DFT results

Substitutional Te next to substitutional B in diamond cubic Si (most favourable atomic arrangement for each defect charge) was studied in HSE06, where its change in formation energy at a hydrostatic volume change of -1.5% (charge +1, Fermi level at the valence band top) equals -38 meV, its change in formation energy at a hydrostatic volume change of +1.5% (charge +1, Fermi level at the valence band top) equals 34 meV, its change in formation energy at -2% biaxial strain in the (001) plane in the most favourable orientation (charge +1, Fermi level at the valence band top) equals 27 meV, its change in formation energy at +2% biaxial strain in the (001) plane in the most favourable orientation (charge +1, Fermi level at the valence band top) equals 219 meV, its change in formation energy at -1% strain under uniaxial stress along [110] in the most favourable orientation (charge +1, Fermi level at the valence band top) equals 52 meV and its change in formation energy at +1% strain under uniaxial stress along [110] in the most favourable orientation (charge +1, Fermi level at the valence band top) equals 45 meV.

the reaction 1/2 [ScCl3]2(g) + 9 Al(CH3)2Cl(g) → Al3Sc(s) + 6 Al(CH3)Cl2(g) + 12 CH3(g) was studied in ωB97M-V with measured sublimation enthalpies and rev-vdW-DF2's formation energy of the solid (remark: this method missed its lab check), where its reaction enthalpy at 298 K equals 21.82 eV.

Within transition-state theory on rev-vdW-DF2//r²SCAN+rVV10, the reaction HfCpCl3 → C5H4Cl3Hf* + H* (by C-H scission; HfCpCl3 = trichloro(cyclopentadienyl)hafnium) at a full inhibitor layer of acetic acid (bound by AcOH → C2H3O2* + ½ H2; 7.4 per nm²), less one molecule per cell, on clean W(110) surface (supercell area 1.48 nm², p_gas = 10 Pa) (remark: not checked against measurements; from a constrained structure, not a true saddle; with estimated vibrations) is found to have a log10 of the rate constant of the reaction from the adsorbed state in s⁻¹ (250 °C) of -24.8.

the electron-induced dipolar dissociation of gaseous WSCl₄ into S⁻ and WCl₄⁺ was studied in B2GP-PLYP-D3(BJ)//ωB97X-D3(BJ) (remark: not checked against measurements), where its thermochemical threshold energy at 0 K equals 10.43 eV.

Within PBE0-D3(BJ)/SMD//B3LYP-D4 with no outer waters, the aqueous conversion of [NiF4(H2O)2]²⁻ (distorted octahedral, triplet) to [NiF4]²⁻ (tetrahedral, triplet) (balanced by liquid water) (remark: not checked against measurements; a species may have a lower form) is found to have a standard Gibbs energy change at 25 °C of 0.6 kJ/mol.

Within optB88-vdW//rev-vdW-DF2, SiH₃CH₃* -> SiH₂CH₃* + H* on RhSi(011) with the MnP structure, Si-terminated, in the b < a < c setting (remark: the same calculation in rev-vdW-DF2 missed its lab check) is found to have an activation barrier from the adsorbed reactant of 0.02 eV and an energy of the transition state relative to the gas-phase reactant of -0.44 eV.

Within r²SCAN, the Ti-site vacancy at the Si/Ti-terminated (001) facet of TiSi₂ (C49) (ideal bulk termination) (remark: this method missed its lab check on pure metals' adatoms; a lower path may exist; a lower form of the defect may exist; may not be converged with the cell's size; uses lower magnetic states in which it wasn't relaxed; this ideal face wouldn't be stable in equilibrium) is found to have an activation energy of diffusion, formation plus migration (along [100], stoichiometric crystal at 300 °C) of 2.88 eV.

Within HSE06 on r²SCAN geometries, an In atom (bonded to 5 O; 3.58 Å from the defect) at interstitial H (charge -1; as H on metal; nearest metals Zn at 1.7 Å, In at 1.8 Å, Ga at 2.8 Å, In at 3.2 Å and Zn at 3.2 Å) in amorphous In-Ga-Zn-O (In:Ga:Zn = 1:3:2) (remark: such values missed their lab check, which had only other elements; a learned potential made the glass; the structure isn't a minimum in HSE06; usually not the lowest form at this charge) is found to have a quadrupole coupling C_Q of ¹¹⁵In of 158 MHz.

Within r²SCAN+rVV10, H₂O₂ on dehydrated amorphous SiO₂ with strained, exposed Si and 1.4 free OH/nm² (coverage 0.69 × 10¹⁴ cm⁻², molecular state) (remark: one small patch, and a learned potential made the glass; the surface is metastable, as it has a lower form) is found to have a net Bader charge on the adsorbate of -0.06 e and a vacuum level shift on adsorption of -0.09 eV.

Pca2₁ HfO₂ with 6.25% Sc on cation sites, compensated by vacancies on 1.56% of O sites ((111) film, in-plane biaxial strain +2%, a single quasi-random Hf₃₀Sc₂O₆₃ configuration) was studied in LDA (remark: not checked against measurements), where its lattice constant a equals 5.214 Å, its lattice constant b equals 5.013 Å and its lattice constant c equals 5.047 Å.

Within rev-vdW-DF2, subsurface interstitial P under the Al-terminated θ-CuAl2(001) surface (1.4 P atoms/nm², most stable site 2.15 to 4.3 Å deep) (remark: this method missed its lab check on pure metals; a whole plane shifted sideways, so it may depend on the slab's size; metastable, as a structure with a displaced host atom lies lower) is found to have an absorption energy (P taken from gaseous PH3 minus 3/2 H2, negative if exothermic) of 1.25 eV and an energy relative to P on the surface of 2.69 eV.

Mn_W–H_ad complex in free-standing monolayer 2H-WSe₂ was studied in HSE06 (remark: the same atoms are lower as another defect; such values missed their lab check), where its transition level above valence band (+1/0) equals 0.44 eV, its transition level below conduction band (+1/0) equals 1.63 eV, its transition level relative to the vacuum level (+1/0) equals -5.03 eV, its transition level above valence band (0/-1) equals 1.30 eV, its transition level below conduction band (0/-1) equals 0.77 eV and its transition level relative to the vacuum level (0/-1) equals -4.17 eV.

Within HSE06, a native O interstitial in monoclinic InGaZnO₄ (P2/m, No. 10) (Ga and Zn ordered in rows, charge -1, spin 1/2, about Cs symmetry, nucleus: Ga with 5 O at 1.82 to 2.09 Å, 3.35 Å from the atom with the most spin) (remark: this charge is never the stable one; the state is in doubt; the isotropic part lacks core polarization) is found to have a principal ⁶⁹Ga hyperfine value (smallest in size) of -54.6 MHz, a principal ⁶⁹Ga hyperfine value (middle in size) of -62.3 MHz and a principal ⁶⁹Ga hyperfine value (largest in size) of -62.9 MHz.

Mn on Ti's site in anatase TiO2 (I41/amd) (in its lowest form at each charge) was studied in HSE06 (remark: the supercell may bias an open shell's anisotropy; a doubtful electronic state; it may have changed its form; not checked against measurements), where its change in formation energy at -2% biaxial strain in the (001) plane (charge -1, Fermi level at the valence band top) equals 90 meV.

the gas-phase dissociative electron attachment e⁻ + Ru(NMe2)2 → Ru(NMe2) + NMe2⁻ was studied in ωB97M-V//ωB97X-D3(BJ) (remark: not checked against measurements), where its thermochemical threshold energy at 0 K equals 2.32 eV.

Within r²SCAN, the (111) surface of TiN (Fm-3m) (17.1 Å slab, relaxed in the 1×1 cell, cut between atomic planes 1.22 Å apart, with N outermost on one side and Ti on the other, on the side cut with Ti outermost, for the Ti atom 2.33 Å below the outermost atom) (remark: r2SCAN probably overstates the clean faces' magnetism) is found to have an outward displacement from the bulk site of 0.03 Å, a lateral displacement from the bulk site of 0.00 Å, a Bader charge of 1.79 e, a shortest Ti-N distance of 2.112 Å and an atomic magnetic moment of 0.10 μB.